Simulation summary

When the band of the antisymmetric C-H stretch of CH3 bonded to C (mixed with the C-H stretch of CH2 bonded to two C; 2 modes per cell) at the reacting site after the step O-H* + Si(nPr)Cl3 → O-Si(nPr)Cl2* + HCl on hydroxylated α-Al2O3(0001), with 15.3 bridging OH per nm² (1.4 nm² cell) is calculated with r2SCAN+rVV10 (remark: such values missed their lab check in r2SCAN+rVV10; the product may have lower forms), the harmonic wavenumber of the band's lowest mode is 3055 cm-1, the harmonic wavenumber of the band's highest mode is 3063 cm-1, the harmonic wavenumber (as seen by a field normal to the surface) is 3055 cm-1 and the harmonic wavenumber (as seen by a field parallel to the surface) is 3063 cm-1. We ran r2SCAN + harmonic transition-state theory on an O vacancy near the interface of amorphous SiO2 on β-Ga2O3(-201) (1.2 Å into the β-Ga2O3 from interface 2, total charge +1, reaction: H in the O vacancy → the vacancy + H on a nearby anion) (remark: one path at one site in one model; may include a change elsewhere in the stack; only H's modes are counted; no tunnelling; not checked against measurements) and found that its kinetic isotope effect on the forward rate, hydrogen over deuterium (at 125 °C) is 2.1, its kinetic isotope effect on the forward rate, hydrogen over deuterium (at 400 °C) is 1.7, its kinetic isotope effect on the reverse rate, hydrogen over deuterium (at 125 °C) is 3.4 and its kinetic isotope effect on the reverse rate, hydrogen over deuterium (at 400 °C) is 2.1. When the Pᵢ defect in GaP (net spin 0 μB at charge +1 and 1 μB at charge 0, in a metastable form at charge +1) is calculated with HISS (remark: such values missed their lab check), the vertical emission energy if radiative (electron capture at charge +1) is 1.67 eV, the vertical photoionization energy (electron release from charge 0) is 2.28 eV, the vertical emission energy if radiative (hole capture at charge 0) is 0.26 eV and the vertical photoionization energy (hole release from charge +1) is 0.87 eV. We ran harmonic transition-state theory on r2SCAN+rVV10//rev-vdW-DF2 on W(CH₃)(CH)* → W(CH₃)* + CH* on W(110) (remark: the same calculation in rev-vdW-DF2 missed its lab check on barriers) and found that its log10 of the forward rate constant in s⁻¹ (200 °C) is 4.5, its log10 of the forward rate constant in s⁻¹ (300 °C) is 6.2, its log10 of the forward rate constant in s⁻¹ (400 °C) is 7.5 and its log10 of the backward rate constant in s⁻¹ (300 °C, per site at unit coverages) is 5.3. When the band of the antisymmetric deformation of CH3 bonded to Si (mixed with the umbrella of CH3 bonded to N; 5 modes per cell) at the reacting site after the step SiMe3(NMe2) → SiMe3* + NMe2* on bare β-Si3N4(0001) (1.5 nm² cell) is calculated with PBEsol (remark: not checked against measurements; the product may have lower forms), the infrared intensity (per cell, field normal to the surface) is 9.5 km/mol. We ran PW6B95-D3(BJ)//ωB97X-D3(BJ) on the gas-phase protolysis SiCl3I + HI → SiCl2I2 + HCl (remark: the same calculation in ωB97M-V missed its lab check on activation energies) and found that its activation enthalpy at 298 K (from separated reactants, singlet path) is 164.1 kJ/mol. When Ba on Ge's site in rutile GeO2 (P42/mnm) is calculated with HSE06, the distance from the Ba atom to its nearest neighbour, O (charge -2) is 2.22 Å and the displacement of the Ba atom from the lattice site (charge -2) is 0.50 Å. When Ce-doped polar orthorhombic ZrO₂ (Pca2₁) with Ce on 12.5% of cation sites ((001) film at 0% biaxial strain, one quasi-random Zr28Ce4O64 cell, uniform polarization reversal with the polar and spacer layers swapping roles) is calculated with r2SCAN (remark: the same calculation in r2SCAN+rVV10 missed its lab check; real films switch at far lower fields), the intrinsic coercive field from the path's steepest slope (forward) is 6.6 MV/cm and the intrinsic coercive field from the path's steepest slope (backward) is 5.8 MV/cm. When CH₃OH adsorbed on Mo(321) already carrying 6.3 I adatoms per square nanometre (1.11 nm² cell) is calculated with rev-vdW-DF2 (remark: this method missed its lab check on clean surfaces), the adsorption energy (negative if bound) is -0.70 eV and the change in adsorption energy from the clean surface (positive if weaker) is 0.34 eV. When an O atom (bonded to 1 Si at 1.62 Å and 2 Hf at 2.06 to 2.34 Å; 4.0 Å from the defect's centre; 0.9 Å into the amorphous HfO2 from the interface) at an O vacancy with added H (charge +1; 1.2 Å into the amorphous HfO2 from the interface) in a stack of amorphous HfO2 on amorphous SiO2 is calculated with r2SCAN ΔSCF on HSE06 geometries (remark: atoms' shifts narrowly missed their lab check; one small model of the interface), the core-level O 1s binding-energy shift (relative to the same atom without the defect) is 0.36 eV. When a substrate-free HfO₂ film with a thickness of 8 cation layers, cut parallel to the (011) plane of the polar Pca21 crystal (polar axis c, with 1 × (F⁻ added on the positive face and H⁺ added on the negative face) per 37 Å² cell) is calculated with LDA on r2SCAN+rVV10 geometries (remark: not checked against measurements; the bare film is only metastable), the energy change from the bare film (per pair of charges put on the faces, taking up HF, negative if favorable) is -3.638 eV. We ran PBEsol on Mo3 cluster adsorbed on graphene (lowest form found, unreacted with the surface) (remark: the same calculation in r2SCAN+rVV10 missed its lab check) and found that its binding energy per atom against isolated adatoms (positive if bound) is 2.48 eV. We ran r2SCAN+rVV10 on a surface Si atom (bonded to Si and 4 Ti, and to Mo of the adsorbate; 0.1 Å below the adsorbate-free surface's top heavy atom) beside intact adsorbed MoOCl4 on clean C54-TiSi₂(001) (coverage 0.64 per nm²) (remark: the thin slab distorts; the surface is metastable, as it has a lower form; partly dissociated, with a bond stretched by over 18%; at best metastable, as a reacted form is lower) and found that its bond length Si-Si is 2.44 Å, its shortest bond length Si-Ti is 2.52 Å, its longest bond length Si-Ti is 2.80 Å and its bond length Si-Mo (to the adsorbate) is 2.50 Å. We ran B3LYP-D4/C-PCM on the aqueous cleavage of the Ge-O bond of Ge(GeH3)2(OH)-OGeH3 (a cluster model of germanium's native oxide) by HF with H3O⁺ (3 further explicit waters, etchant at 1 mol/L, its parts already together, direct path with no adduct) (remark: this method missed its lab check; a lower path may exist) and found that its Gibbs energy rise at 25 °C (between the two points that set ωB97M-V's barrier) is 13.5 kJ/mol. We ran transition-state theory on HSE06-D3(BJ)//r2SCAN+rVV10 with a ωB97M-V cluster correction on the etch step (*Ge)2(*GeH)Ge(NH2) + H2O(g) → (*Ge)2Ge(NH2)(OH) + *GeH2 (H2O breaking the Ge-Ge dimer bond) on (2×1) Ge(100) with one hydrogen atom chemisorbed on each atom of the surface dimers (1.28 nm² cell) (remark: r2SCAN+rVV10 missed its lab check on barriers) and found that its log10 of the rate of crossing the barrier in s⁻¹ (from the gas at 1 Torr, per free site, 25 °C) is -14.1, its log10 of the rate of crossing the barrier in s⁻¹ (from the gas at 1 Torr, per free site, 250 °C) is -6.8, its log10 of the rate of crossing the barrier in s⁻¹ (from the gas at 1 Torr, per free site, 600 °C) is -2.8, its log10 of the rate constant of crossing the barrier in s⁻¹ (from the adsorbed state, 25 °C) is -9.8, its log10 of the rate constant of crossing the barrier in s⁻¹ (from the adsorbed state, 250 °C) is -0.2 and its log10 of the rate constant of crossing the barrier in s⁻¹ (from the adsorbed state, 600 °C) is 5.0. When a Si vacancy near the interface of Si3N4 on Si(111) (0.7 Å into the Si from interface 1, at a site bonded to 1 N + 3 Si) is calculated with HISS (remark: one site in one model; a nearby site is lower; a lower state of another sort isn't counted; the same calculation in HSE06 missed its lab check), the transition level above valence band of Si (0/-1) is 1.00 eV. We ran r2SCAN ΔSCF on r2SCAN+rVV10 geometries on an O atom (in C3H11AlNO3; bonded to 2 O) of the adsorbed product of the step O-AlH2(NMe3)* + O3 → O-AlH(NMe3)(OOOH)* (earlier: AlH3(NMe3) binds at O-H and loses H as H2) on OH-terminated α-cristobalite SiO₂(101) bearing 4.9 single Si–OH groups per square nanometer (coverage 0.61 per nm²) (remark: its lab check passed, but had no case like this; the product may have lower forms) and found that its initial-state part of the O 1s shift (relative to the substrate's own line) is 3.77 eV. We ran r2SCAN on Mn_Al at the RuAl(110)//Ti(0001) CSL interface (one solute atom per 1.26 nm², matched at 10:18 surface cells, rotated by 5.3°, Ti strained by -2.2% and -4.2%) (remark: this method missed its lab check; an idealized interface, with no sites tried inside the Ti; a lower structure may exist; a lower, rearranged form isn't counted; the conductor would break within itself first) and found that its Rice-Wang change in the work of separation per solute atom (negative if embrittling) (solute on the RuAl fracture surface) is -0.09 eV and its change in the work of separation per area (solute on the RuAl fracture surface) is -0.01 J/m². When Inᵢ diffusion in B₂Zr (P6/mmm) is calculated with r2SCAN (remark: not checked against measurements; a lower path may be missing), the migration barrier (within the (001) plane) is 4.02 eV. When the Y_Al defect in luzonite AlAs₄Ga₃ (an ordered alloy) is calculated with DD-RSH-CAM, the distance from the Y atom to its nearest neighbour, As (charge 0) is 2.72 Å and the displacement of the Y atom from the lattice site (charge 0) is 0.04 Å. When a surface O atom (bonded to 3 Ga; level with the adsorbate-free surface's top heavy atom) beside reacted HCl (split into Cl (on Ga) and H (on O)) on pristine β-Ga₂O₃(010) (coverage 0.73 per nm²) is calculated with r2SCAN ΔSCF on r2SCAN+rVV10 geometries (remark: its lab check passed, but had no case like this; the surface is metastable, as it has a lower form; other products may be lower), the core-level O 1s binding energy (from the vacuum level of the adsorbate-free surface, calibrated to one measured line) is 536.54 eV, the core-level O 1s binding-energy shift (relative to the substrate's own line) is 0.20 eV, the initial-state part of the O 1s shift (relative to the substrate's own line) is 0.26 eV and the final-state (screening) part of the O 1s shift (relative to the substrate's own line) is -0.06 eV. We ran r2SCAN+rVV10 on the reaction Ga* + 3 F* + SiBr4(g) → GaF2Br(g) + SiFBr3(g) at the added Ga atom (originally bonded to 6 F) on (011̄2) GaF₃ with one additional GaF₃ unit (2.01 nm² cell) (remark: this method missed its lab check on which materials etch) and found that its overall reaction energy per atom removed is 1.88 eV. We ran PBE0-D3(BJ) on r2SCAN+rVV10 geometries on the reaction Si-H + HBr → Si-Br + H2 of one molecule with one Si-H bond in a-SiCN:H with 21 at.% H (modeled as Si₄₆N₃₂C₂₆H₂₈) (at one 1.49 Å bond picked for a low transition state, with the attacked Si bonded to H at 1.49, N at 1.77, C at 2.01 and C at 2.08 Å, and the leaving H to 1 Si) (remark: the glass is a bond-switching model; this glass's gap and easiest reactions may be those of defects; the molecule splits at another bond first) and found that its computed gap of the cell at Γ (in the product) is 3.16 eV. When the Na_Hf defect in CHf (Fm3̄m) is calculated with PBEsol on r2SCAN geometries (remark: not checked against measurements), the solution energy (against bulk Na and bulk Hf) is 7.50 eV. When the fcc Ir Σ3(111)[11̄0] symmetric tilt GB (coherent twin) with N solute (1.3 solute atoms per nm²) is calculated with RPBE (remark: the same calculation in r2SCAN missed its lab check), the segregation energy from its most stable site in bulk Ir (negative if bound) (most stable site) is -0.07 eV. When MoCl5 adsorbed on bare Ti(0001) (coverage 0.84 per nm², intact) is calculated with r2SCAN+rVV10 (remark: the slab's magnetism is unchecked; the slab's magnetism is probably much exaggerated; at best metastable, as a reacted form is lower in r2SCAN+rVV10), the deformation energy of the surface is 0.39 eV, the deformation energy of the adsorbate is 2.09 eV, the interaction energy of the deformed adsorbate and surface is -11.34 eV, the nonlocal dispersion term of the adsorption energy is -0.74 eV, the zero-point energy change on adsorption is 0.02 eV and the highest harmonic wavenumber of the adsorbate is 335 cm-1. We ran LAK on r2SCAN geometries on an O atom (bonded to 3 In at 2.05 to 2.15 Å) in amorphous In-Zn oxide (In:Zn = 2:1) (defect-free, quenched sample 6) (remark: such values missed their lab check; a learned potential made the glass) and found that its quadrupole coupling C_Q of ¹⁷O is 2.84 MHz. When an O atom (of a hydroxyl; neighbours Zn at 1.91 Å (which has 4 O), In at 2.16 Å (5 O), In at 2.17 Å (6 O); H at 1.073 Å; 1.07 Å from the defect) at interstitial H (charge +1; as a hydroxyl; nearest metals Zn at 2.4 Å, Zn at 2.5 Å, In at 2.6 Å, In at 2.7 Å and In at 2.7 Å) in amorphous indium zinc oxide with an atomic In:Zn ratio of 1:3 is calculated with r2SCAN ΔSCF (remark: a learned potential made the glass; without the cell's charged background, about 0.2 eV higher per unit of positive charge), the core-level O 1s binding-energy shift (relative to its element's mean in the defect-free film) is 0.99 eV. We ran r2SCAN on Mo migration along the hcp Ru (112̄1)[11̄00] symmetric tilt GB (remark: this method missed its lab check) and found that its migration barrier of the pair of substitutional Mo and a vacancy on Ru sites (along [1-100]) is 1.50 eV and its migration barrier of the pair of substitutional Mo and a vacancy on Ru sites (along [11-2-6]) is 1.50 eV. When the Σ = 5 (210) symmetric tilt boundary about [001] in fcc copper decorated with substitutional aluminum (one Al atom per 0.14 nm² of boundary, pulled along its normal at 0 K with the lateral lattice held, 30-site bicrystal 3.6 Å across at its narrowest with boundaries 12 Å apart, strain counted from the clean bicrystal's length, tension positive) is calculated with r2SCAN, the normal stress (at 18% strain) is 18.9 GPa, the normal stress (at 21% strain) is 19.4 GPa and the normal stress (at 22.5% strain) is 19.5 GPa. We ran ωB97M-V//ωB97X-D3(BJ) on gas-phase abstraction from Ta(CH₃)₃Cl₂ by CH₃ to form Ta(CH₃)₃Cl and CH₃Cl and found that its Eckart tunneling factor at the highest transition state (100 °C) is 1.3, its Eckart tunneling factor at the highest transition state (200 °C) is 1.2, its Eckart tunneling factor at the highest transition state (300 °C) is 1.1 and its Eckart tunneling factor at the highest transition state (400 °C) is 1.1. We ran HSE06 on r2SCAN geometries on an H atom (neighbours Ga at 1.56 Å (which has 3 O); nearest O at 2.81 and 2.85 Å) at an O vacancy holding one H (charge 0; as H on metal; the missing O was bonded to 2 In and 1 Ga; nearest metals In at 2.1 Å, Ga at 2.2 Å, In at 2.4 Å, Zn at 3.8 Å and In at 3.9 Å) in a-InGaZnO (In:Ga:Zn = 10:1:1) (remark: not checked against measurements; a learned potential made the glass; it may ionize in a larger cell; this form is never the stable one in HSE06) and found that its isotropic ¹H hyperfine coupling is 48.1 MHz, its principal ¹H hyperfine value (smallest in size) is 44.3 MHz, its principal ¹H hyperfine value (middle in size) is 45.6 MHz and its principal ¹H hyperfine value (largest in size) is 54.3 MHz.